Relaxed structures from a DFT study of these cases:
- an O vacancy with added 2 H near the interface of Al2O3 on As-terminated In0.5Ga0.5As(001)
- an O vacancy near the interface of Al2O3 on As-terminated In0.5Ga0.5As(001)

They can include metastable forms and reference structures, such as a clean host or a free molecule. Learned potentials proposed many of the starting structures, and made any amorphous part.

A periodic cell (Al58As56Ga24H6In24O80), relaxed in HSE06:
248
Lattice="11.849 0 0 0 11.7451 0 -0.5169 -0.4714 31.2563" pbc="T T T"
As 0.959 0.732 0.218
As 7.955 2.103 0.211
As 4.155 4.699 0.165
As 8.127 7.722 0.261
As 10.639 4.77 0.367
H 5.254 5.725 0.395
As 0.637 6.449 0.47
As 3.485 9.322 0.608
As 9.607 9.666 0.652
In 11.806 2.721 1.572
In 5.799 8.697 1.558
Ga 2.667 11.432 1.6
Ga 8.532 -0.022 1.74
In 5.72 2.901 1.666
Ga 9.009 5.877 1.842
Ga 2.621 5.675 1.872
In 11.691 8.549 1.889
As 4.127 1.252 3.019
As 10.097 1.338 3.119
As 7.386 4.357 3.114
As 4.194 7.142 3.171
As 7.269 10.126 3.217
As 1.426 4.076 3.295
As 1.402 10.076 3.294
As 10.144 7.211 3.512
Ga 8.691 2.765 4.595
Ga 2.851 2.662 4.682
In 5.715 5.657 4.694
Ga 2.812 8.575 4.682
In 11.593 11.545 4.677
In 5.664 11.597 4.658
In 11.725 5.58 4.794
Ga 8.661 8.671 4.782
As 1.429 1.214 6.143
As 7.334 1.279 6.106
As 4.19 4.125 6.179
As 10.046 4.145 6.182
As 1.467 7.107 6.19
As 7.304 7.13 6.187
As 4.143 10.071 6.165
As 10.063 10.091 6.221
In 11.685 2.682 7.631
Ga 2.809 5.609 7.628
Ga 8.694 5.644 7.648
Ga 8.681 11.554 7.629
In 5.77 2.678 7.676
In 5.73 8.6 7.663
In 11.68 8.564 7.653
Ga 2.766 11.496 7.657
As 4.165 1.196 9.142
As 10.086 1.211 9.101
As 1.428 4.16 9.104
As 7.348 4.162 9.147
As 4.163 7.067 9.103
As 10.08 7.09 9.135
As 7.348 10.064 9.115
As 1.42 10.022 9.15
Ga 2.79 2.69 10.582
Ga 8.732 2.658 10.578
In -0.176 5.594 10.608
In 5.719 5.607 10.618
Ga 2.807 8.511 10.585
Ga 8.704 8.581 10.596
In 5.759 11.471 10.641
In 11.651 11.488 10.612
As 1.412 1.237 12.045
As 7.385 1.202 12.09
As 4.166 4.103 12.115
As 10.103 4.07 12.066
As 1.448 7.046 12.069
As 7.304 7.106 12.054
As 4.211 9.918 12.072
As 10.077 10.019 12.11
Ga 8.669 5.562 13.409
Ga 2.822 11.459 13.398
In -0.124 8.541 13.531
In -0.159 2.642 13.626
In 5.787 2.624 13.594
Ga 2.786 5.574 13.578
Ga 8.71 11.48 13.618
In 5.774 8.5 13.69
As 10.056 6.973 14.821
As 4.174 1.065 14.928
As 1.454 10.11 14.911
As 7.324 4.224 15.022
As 1.434 4.121 15.115
As 4.117 6.992 15.143
As 7.377 10.022 15.148
As 10.112 1.177 15.154
Ga 2.765 2.445 16.44
In 11.548 5.59 16.437
Ga 8.878 8.444 16.391
Ga 2.815 8.698 16.427
Ga 8.685 2.755 16.454
In 5.523 11.287 16.625
In -0.069 11.457 16.637
In 5.689 5.502 16.691
As 0.722 7.775 17.517
H 8.367 0.226 17.811
As 7.259 1.259 17.809
As 2.023 0.625 17.855
As 4.494 3.41 17.881
As 10.705 9.339 17.861
As 7.428 7.065 17.97
As 10.023 4.297 18.13
As 4.129 9.728 18.234
H 1.035 7.522 18.976
Al 5.912 8.445 19.255
Al 2.879 4.059 19.435
H 9.987 7.975 19.423
O 9.582 -0.213 19.733
O 1.289 4.772 19.733
H 6.312 5.377 19.694
Al 8.811 5.871 19.65
Al -0.216 3.773 19.836
O 6.797 9.82 19.988
O -0.037 2.012 20.091
Al 1.552 1.143 20.152
Al 7.447 1.788 20.216
O 9.697 7.416 20.2
O 4.504 0.538 20.346
Al 10.348 1.089 20.509
O 9.111 2.389 20.511
O 3.657 5.271 20.549
Al 8.283 10.698 20.474
Al 4.477 2.185 20.625
O 2.655 2.62 20.677
O 6.125 2.876 20.689
Al 5.598 11.034 20.683
Al 5.315 5.861 20.806
O 5.258 7.644 20.839
O 7.157 0.231 21.05
Al 2.019 5.955 21.033
O 8.574 5.149 21.339
O 1.207 -0.014 21.379
O 2.574 7.62 21.407
O 11.016 4.097 21.494
O 0.331 6.548 21.65
Al 10.029 8.309 21.708
O 9.129 9.866 21.805
Al 9.269 3.519 21.901
O -0.231 9.049 21.925
Al 4.066 8.457 21.966
O 4.734 10.151 22.016
O 10.476 0.748 22.271
O 6.16 5.3 22.343
O 4.38 2.825 22.417
Al 6.136 3.472 22.405
Al 1.109 7.961 22.444
O 1.882 4.841 22.47
Al 0.712 10.523 22.455
O 7.777 2.725 22.615
Al 2.652 3.28 22.644
Al 0.105 5.102 22.602
Al 7.852 6.01 22.794
O 9.23 7.241 22.891
O 1.995 9.489 23.066
Al 9.731 10.9 23.162
Al 11.37 1.895 23.308
O 1.195 2.491 23.269
O 10.097 3.113 23.558
Al 4.79 11.09 23.578
O 5.875 0.873 23.688
O 4.115 7.823 23.667
O 11.401 10.822 23.846
Al 7.474 1.567 23.928
O 8.466 0.096 23.955
O 3.534 0.61 24.097
O 1.25 7.387 24.123
O 6.071 3.285 24.25
O 7.068 7.145 24.177
O 8.299 4.961 24.26
O 11.404 5.277 24.297
Al 4.616 2.064 24.372
O 9.036 9.504 24.448
O 6.133 10.136 24.361
O 3.188 3.393 24.559
Al 8.78 7.781 24.558
Al 2.61 8.649 24.582
Al 5.383 7.277 24.749
Al 9.926 4.367 24.821
O 3.779 10.064 24.853
Al 7.726 10.536 24.93
O -0.078 1.511 25.006
Al 6.669 4.74 25.036
Al 1.511 2.497 25.155
O 5.102 5.579 25.238
Al 0.822 6.122 25.319
Al -0.135 -0.182 25.409
Al 3.022 -0.197 25.652
O 7.888 1.755 25.731
Al 3.592 4.691 25.765
O 2.491 5.995 25.929
O 9.562 7.084 25.909
O 1.358 10.835 25.927
Al 5.329 9.946 25.978
O 2.439 1.407 26.238
O 4.927 2.087 26.206
O 0.985 3.813 26.181
O 5.33 8.18 26.281
O 2.253 8.533 26.329
O 9.837 3.537 26.374
O 10.302 0.114 26.47
Al 9.514 1.747 26.542
O 7.133 10.324 26.57
Al 6.551 2.427 26.695
O 6.837 4.19 26.681
O 0.301 6.781 26.89
O 4.425 11.221 26.855
Al 10.588 7.625 27.204
O 11.147 9.325 27.253
Al 1.14 9.639 27.335
O 3.488 3.935 27.415
Al 3.496 2.118 27.492
Al 2.152 7.067 27.461
Al 1.121 3.741 27.927
Al 5.209 7.694 28.014
Al 10.622 10.898 27.977
Al 9.691 3.786 28.242
O 3.838 6.606 28.237
Al 7.691 10.094 28.243
O 9.366 2.015 28.307
Al 6.762 4.925 28.287
O 6.89 2.102 28.364
O 6.593 6.657 28.382
O 8.392 8.542 28.387
O 0.464 11.208 28.353
O 1.842 2.203 28.578
O 11.354 4.18 28.61
Al 4.75 11.304 28.617
O 8.465 4.985 28.71
O 1.687 5.366 28.677
O 1.772 8.524 28.652
O 4.711 9.236 28.744
O 9.048 11.19 28.707
O 10.338 6.826 28.794
O 4.447 1.422 28.86
Al 3.622 4.961 28.942
O 6.543 11.255 28.974
Al 8.437 6.926 29.074
Al 7.989 0.886 29.156
O 5.43 4.177 29.158
O 2.986 11.107 29.174
Al 1.559 0.531 29.331
Al -0.086 5.799 29.295
Al 3.075 9.34 29.566
Al 5.67 2.435 29.65
H 9.513 9.411 30.481

A periodic cell (Al58As56Ga24H6In24O80, charge -1, net moment 1 μB), relaxed in HSE06:
248
Lattice="11.849 0 0 0 11.7451 0 -0.5169 -0.4714 31.2563" pbc="T T T"
As 0.956 0.747 0.23
As 7.949 2.149 0.171
As 4.165 4.724 0.161
As 8.128 7.737 0.27
As 10.64 4.796 0.37
H 5.261 5.753 0.387
As 0.64 6.472 0.461
As 3.483 9.344 0.616
As 9.607 9.686 0.651
In 11.808 2.745 1.57
In 5.731 2.923 1.642
In 5.801 8.714 1.556
Ga 2.669 11.455 1.608
Ga 8.531 0.008 1.72
Ga 2.624 5.698 1.861
Ga 9.014 5.896 1.853
In 11.697 8.568 1.884
As 4.141 1.277 3.015
As 10.094 1.361 3.111
As 7.388 4.372 3.115
As 4.199 7.159 3.168
As 7.274 10.151 3.208
As 1.435 4.097 3.29
As 1.404 10.092 3.299
As 10.154 7.234 3.517
Ga 8.694 2.782 4.597
Ga 2.858 2.68 4.678
In 5.718 5.673 4.694
Ga 2.819 8.588 4.684
In 5.672 11.616 4.658
In 11.591 11.566 4.671
In 11.737 5.598 4.795
Ga 8.662 8.694 4.779
As 1.435 1.23 6.136
As 7.343 1.294 6.111
As 4.197 4.138 6.179
As 10.058 4.158 6.179
As 1.484 7.115 6.197
As 7.309 7.147 6.184
As 4.154 10.084 6.163
As 10.063 10.113 6.219
In 11.695 2.696 7.637
Ga 2.825 5.614 7.647
Ga 8.705 5.66 7.643
In 11.687 8.582 7.639
Ga 8.688 11.571 7.643
In 5.777 2.693 7.679
In 5.736 8.611 7.672
Ga 2.772 11.507 7.652
As 4.173 1.203 9.134
As 10.099 1.228 9.113
As 1.443 4.159 9.118
As 7.36 4.178 9.14
As 4.181 7.073 9.121
As 10.098 7.105 9.12
As 1.422 10.033 9.138
As 7.357 10.072 9.123
Ga 2.806 2.677 10.604
Ga 8.741 2.684 10.587
In -0.159 5.617 10.605
In 5.756 5.619 10.642
Ga 2.792 8.514 10.582
Ga 8.729 8.588 10.597
In 5.76 11.482 10.646
In 11.67 11.5 10.622
As 1.435 1.213 12.077
As 7.398 1.209 12.081
As 4.185 4.107 12.108
As 10.118 4.108 12.065
As 1.447 7.057 12.086
As 7.373 7.106 12.07
As 4.189 9.927 12.051
As 10.102 10.022 12.113
Ga 8.739 5.589 13.492
Ga 2.817 11.409 13.47
In 5.801 2.626 13.593
In -0.139 2.679 13.602
Ga 2.802 5.567 13.588
In -0.129 8.544 13.572
In 5.764 8.497 13.619
Ga 8.733 11.49 13.611
As 4.181 1.073 14.929
As 7.347 4.216 15.019
As 10.113 7.012 14.969
As 1.476 10.013 15.014
As 10.12 1.233 15.116
As 1.415 4.15 15.105
As 4.175 6.994 15.086
As 7.302 10.053 15.071
Ga 2.765 2.481 16.41
Ga 8.578 8.371 16.359
Ga 8.741 2.816 16.49
Ga 2.846 8.545 16.532
In 0.008 -0.146 16.569
In -0.108 5.739 16.612
In 5.545 11.332 16.645
In 5.661 5.458 16.663
As 10.281 9.706 17.548
H 8.425 0.249 17.825
As 7.312 1.28 17.806
H 2.617 6.024 17.779
As 2.084 0.636 17.855
As 4.509 3.366 17.863
As 7.355 6.971 17.992
As 10.075 4.334 18.104
As 1.581 7.115 18.09
As 4.183 9.75 18.222
H 11.091 8.762 18.405
Al 5.899 8.414 19.269
Al 2.878 4.034 19.416
H 6.26 5.372 19.665
Al 8.929 5.946 19.664
Al -0.243 3.677 19.829
O 1.257 4.626 19.751
O 9.621 11.399 19.762
O 6.792 9.768 20.008
O -0.046 1.918 20.068
Al 1.571 1.109 20.167
Al 7.443 1.76 20.23
O 9.561 7.445 20.202
O 4.496 0.519 20.366
Al 10.359 0.987 20.52
O 9.133 2.295 20.512
O 3.634 5.266 20.506
Al 8.275 10.623 20.501
Al 4.481 2.162 20.66
O 2.675 2.586 20.687
O 6.122 2.855 20.692
Al 5.579 10.99 20.658
Al 5.286 5.853 20.79
O 5.225 7.633 20.849
Al 1.962 6.011 20.885
O 7.15 0.189 21.025
O 8.61 5.047 21.297
O 1.208 -0.048 21.391
O 2.551 7.623 21.444
O 11.037 4.003 21.508
O 0.289 6.532 21.617
Al 9.97 8.251 21.632
Al 9.286 3.447 21.888
O -0.282 9.027 21.925
O 9.079 9.825 21.861
Al 4.038 8.448 21.978
O 4.717 10.142 22.022
O 10.503 0.668 22.28
O 6.19 5.3 22.316
O 4.387 2.836 22.433
Al 6.154 3.47 22.411
O 1.903 4.879 22.406
Al 1.063 7.936 22.438
Al 0.656 10.492 22.452
O 7.772 2.671 22.592
Al 2.648 3.317 22.605
Al 0.136 5.071 22.558
Al 7.921 5.92 22.71
O 9.142 7.231 22.913
O 1.949 9.485 23.078
O 1.194 2.523 23.233
Al 9.711 10.814 23.201
Al 11.396 1.86 23.269
O 10.089 3.022 23.558
Al 4.775 11.102 23.571
O 5.878 0.889 23.703
O 4.089 7.835 23.69
Al 7.499 1.534 23.918
O 11.372 10.749 23.887
O 8.462 0.047 23.981
O 3.537 0.633 24.097
O 1.206 7.385 24.129
O 8.354 4.907 24.184
O 6.08 3.355 24.255
O 11.413 5.234 24.261
Al 4.618 2.105 24.353
O 7.015 6.944 24.377
O 6.101 10.128 24.365
O 3.161 3.402 24.547
O 8.975 9.432 24.504
Al 8.73 7.7 24.594
Al 2.568 8.658 24.576
Al 9.943 4.314 24.776
Al 5.302 7.259 24.806
O 3.747 10.08 24.854
Al 7.693 10.499 24.947
O -0.027 1.473 24.958
Al 6.677 4.901 24.968
Al 1.515 2.5 25.125
O 5.015 5.57 25.261
Al 0.787 6.115 25.311
Al -0.139 -0.195 25.405
Al 3.007 -0.176 25.645
O 7.892 1.775 25.708
Al 3.543 4.683 25.765
O 2.449 5.992 25.942
O 9.55 7.043 25.944
Al 5.286 9.957 25.979
O 1.353 10.848 25.953
O 2.434 1.421 26.236
O 4.916 2.141 26.194
O 0.969 3.797 26.173
O 5.273 8.2 26.309
O 2.224 8.535 26.328
O 9.851 3.533 26.357
O 10.311 0.141 26.471
Al 9.501 1.756 26.533
Al 6.553 2.526 26.608
O 6.863 4.285 26.621
O 7.087 10.323 26.584
O 0.281 6.775 26.902
O 4.401 11.242 26.859
Al 10.578 7.63 27.208
O 11.131 9.334 27.251
Al 1.125 9.647 27.339
O 3.44 3.94 27.426
Al 3.493 2.127 27.479
Al 2.132 7.073 27.454
Al 1.118 3.743 27.918
Al 5.188 7.717 28.036
Al 10.606 10.91 27.971
Al 9.682 3.81 28.207
Al 6.759 4.964 28.244
O 3.819 6.624 28.246
Al 7.666 10.116 28.249
O 9.351 2.04 28.299
O 6.878 2.149 28.288
O 6.583 6.691 28.396
O 8.379 8.572 28.413
O 0.442 11.208 28.376
Al 4.735 -0.414 28.617
O 1.821 2.203 28.583
O 11.343 4.194 28.6
O 8.459 5.007 28.698
O 1.675 5.373 28.684
O 1.763 8.539 28.656
O 9.026 11.22 28.685
O 10.328 6.851 28.811
O 4.701 9.261 28.767
O 4.439 1.445 28.854
Al 3.608 4.976 28.935
O 6.528 11.294 28.973
Al 7.968 0.929 29.105
O 5.425 4.209 29.117
Al 8.429 6.946 29.075
O 2.974 11.129 29.186
Al 1.541 0.543 29.331
Al -0.092 5.813 29.277
Al 5.68 2.469 29.591
Al 3.06 9.362 29.572
H 9.509 9.425 30.478

A periodic cell (Al58As56Ga24H6In24O80, charge -2), relaxed in HSE06:
248
Lattice="11.849 0 0 0 11.7451 0 -0.5169 -0.4714 31.2563" pbc="T T T"
As 0.962 0.753 0.235
As 7.948 2.16 0.161
As 4.166 4.727 0.159
As 8.131 7.739 0.272
As 10.64 4.793 0.37
H 5.261 5.757 0.387
As 0.638 6.472 0.459
As 3.484 9.346 0.617
As 9.612 9.688 0.654
In 11.809 2.747 1.579
In 5.736 2.924 1.641
In 5.802 8.716 1.563
Ga 2.672 11.456 1.615
Ga 8.536 0.01 1.721
Ga 2.626 5.698 1.861
Ga 9.017 5.894 1.856
In 11.699 8.565 1.891
As 4.148 1.275 3.018
As 10.097 1.359 3.117
As 7.391 4.37 3.119
As 4.202 7.155 3.172
As 7.28 10.152 3.211
As 1.441 4.097 3.295
As 1.408 10.089 3.305
As 10.158 7.229 3.521
Ga 8.697 2.779 4.608
Ga 2.864 2.677 4.685
In 5.722 5.67 4.703
Ga 2.823 8.584 4.694
In 5.677 11.614 4.668
In 11.594 11.56 4.683
In 11.742 5.595 4.807
Ga 8.668 8.69 4.789
As 1.441 1.225 6.141
As 7.348 1.288 6.119
As 4.205 4.13 6.186
As 10.064 4.151 6.188
As 1.491 7.11 6.206
As 7.315 7.143 6.19
As 4.161 10.077 6.17
As 10.071 10.104 6.229
In 5.782 2.685 7.697
In 11.701 2.686 7.653
Ga 2.831 5.605 7.662
Ga 8.712 5.655 7.658
In 5.744 8.605 7.687
In 11.696 8.572 7.661
Ga 2.776 11.499 7.665
Ga 8.693 11.562 7.658
As 4.179 1.189 9.144
As 10.106 1.215 9.124
As 1.45 4.148 9.129
As 7.369 4.172 9.149
As 4.19 7.062 9.129
As 10.106 7.092 9.136
As 7.365 10.063 9.135
As 1.433 10.025 9.152
Ga 2.81 2.659 10.623
Ga 8.749 2.675 10.604
In -0.154 5.597 10.633
Ga 2.808 8.502 10.605
Ga 8.742 8.582 10.623
In 11.67 11.481 10.647
In 5.765 5.612 10.664
In 5.762 11.465 10.668
As 1.444 1.189 12.09
As 7.399 1.203 12.084
As 4.192 4.093 12.115
As 10.131 4.078 12.086
As 1.457 7.045 12.094
As 7.388 7.093 12.083
As 4.21 9.902 12.078
As 10.109 10.008 12.142
Ga 8.766 5.583 13.513
Ga 2.814 11.372 13.498
In -0.131 2.635 13.642
In 5.804 2.611 13.614
Ga 2.81 5.553 13.601
In -0.111 8.52 13.611
Ga 8.73 11.497 13.638
In 5.804 8.483 13.666
As 4.172 1.061 14.937
As 7.352 4.207 15.022
As 10.106 7.008 14.982
As 1.468 10.011 15.048
As 10.135 1.188 15.149
As 1.428 4.128 15.112
As 4.192 6.97 15.097
As 7.337 10.05 15.106
Ga 2.739 2.435 16.439
Ga 8.746 2.79 16.476
Ga 2.851 8.525 16.535
Ga 8.772 8.52 16.454
In -0.11 5.717 16.609
In 5.541 11.318 16.641
In 5.689 5.452 16.694
In -0.163 11.374 16.692
H 11.42 8.429 17.361
H 8.403 0.233 17.787
As 1.966 0.619 17.834
As 7.301 1.269 17.793
H 2.686 5.935 17.755
As 4.502 3.338 17.881
As 7.383 7.017 17.951
As 10.462 9.45 17.968
As 10.059 4.32 18.098
As 1.648 7.024 18.088
As 4.175 9.747 18.227
Al 5.908 8.411 19.254
Al 2.863 4.048 19.404
Al 8.877 5.931 19.64
H 6.258 5.352 19.676
O 9.514 -0.226 19.759
Al -0.262 3.688 19.834
O 1.241 4.625 19.757
O 6.773 9.777 20.005
O -0.056 1.938 20.106
Al 1.561 1.112 20.156
Al 7.448 1.742 20.215
O 9.525 7.387 20.242
O 4.464 0.528 20.373
Al 10.334 1.028 20.528
O 9.114 2.334 20.525
O 3.625 5.277 20.499
Al 8.249 10.64 20.495
Al 4.481 2.181 20.614
Al 5.55 10.997 20.642
O 2.664 2.598 20.685
O 6.135 2.848 20.694
Al 5.28 5.854 20.786
O 5.228 7.634 20.848
Al 1.951 6.039 20.853
O 7.109 0.193 21.042
O 8.579 5.036 21.292
O 1.204 -0.03 21.403
O 2.548 7.642 21.447
O 11.02 4.028 21.516
O 0.287 6.552 21.61
Al 9.962 8.26 21.612
O 9.078 9.841 21.843
Al 9.27 3.465 21.899
O -0.294 9.036 21.935
Al 4.044 8.451 21.969
O 4.703 10.148 22.021
O 10.491 0.679 22.284
O 6.18 5.311 22.326
O 4.383 2.85 22.422
Al 6.15 3.474 22.405
O 1.901 4.897 22.395
Al 1.058 7.949 22.438
Al 0.645 10.502 22.448
Al 0.136 5.092 22.548
O 7.767 2.683 22.618
Al 2.64 3.326 22.557
Al 7.921 5.929 22.688
O 9.128 7.244 22.915
O 1.931 9.499 23.088
O 1.194 2.542 23.224
Al 9.706 10.829 23.184
Al 11.398 1.875 23.254
O 10.087 3.028 23.563
Al 4.764 11.117 23.561
O 5.868 0.9 23.717
O 4.083 7.851 23.692
Al 7.493 1.532 23.917
O 11.36 10.76 23.887
O 8.454 0.047 23.982
O 3.526 0.648 24.094
O 1.205 7.391 24.131
O 8.353 4.926 24.175
Al 4.606 2.127 24.341
O 6.064 3.376 24.26
O 11.41 5.249 24.257
O 7.002 6.949 24.403
O 6.089 10.135 24.36
O 3.156 3.416 24.547
O 8.965 9.433 24.504
Al 8.721 7.701 24.595
Al 2.561 8.67 24.571
Al 9.939 4.328 24.766
Al 5.29 7.274 24.812
O -0.024 1.489 24.947
O 3.737 10.096 24.855
Al 7.684 10.498 24.938
Al 6.669 4.93 24.951
Al 1.518 2.519 25.109
O 5.003 5.588 25.269
Al 0.785 6.119 25.309
Al -0.143 -0.176 25.394
Al 2.998 -0.159 25.639
O 7.889 1.788 25.704
Al 3.536 4.694 25.76
O 2.445 6.005 25.949
O 9.541 7.054 25.951
Al 5.274 9.974 25.973
O 1.343 10.866 25.957
O 2.424 1.437 26.235
O 4.906 2.157 26.192
O 0.965 3.814 26.166
O 5.258 8.219 26.314
O 2.215 8.551 26.326
O 9.846 3.551 26.352
O 10.313 0.161 26.469
Al 9.497 1.774 26.523
Al 6.546 2.551 26.587
O 6.862 4.308 26.609
O 7.078 10.335 26.58
O 0.277 6.785 26.903
O 4.391 11.256 26.86
Al 10.577 7.641 27.206
O 11.125 9.347 27.253
Al 1.119 9.662 27.336
O 3.428 3.952 27.427
Al 2.129 7.089 27.45
Al 3.49 2.14 27.47
Al 1.117 3.755 27.911
Al 5.182 7.733 28.038
Al 10.601 10.927 27.965
Al 9.677 3.826 28.196
Al 6.755 4.98 28.232
Al 7.658 10.133 28.243
O 9.346 2.056 28.29
O 6.871 2.17 28.272
O 3.812 6.641 28.252
O 6.577 6.707 28.396
O 8.367 8.59 28.425
O 0.435 11.22 28.382
Al 4.728 -0.398 28.614
O 1.812 2.215 28.584
O 11.338 4.208 28.593
O 8.454 5.022 28.693
O 1.671 5.383 28.687
O 1.758 8.555 28.656
O 9.019 11.236 28.676
O 10.324 6.866 28.811
O 4.697 9.276 28.774
O 4.432 1.46 28.852
Al 3.602 4.99 28.932
O 6.521 -0.432 28.966
Al 7.962 0.949 29.089
O 5.42 4.226 29.109
Al 8.423 6.96 29.074
O 2.97 11.143 29.191
Al 1.536 0.556 29.331
Al -0.095 5.824 29.271
Al 5.678 2.486 29.578
Al 3.056 9.376 29.573
H 9.516 9.423 30.48
